{"formula": "Ru3PtPdNi", "sg": "Pmm2", "xc": "DFT (PBE)", "volume [Å³ per atom]": 13.9}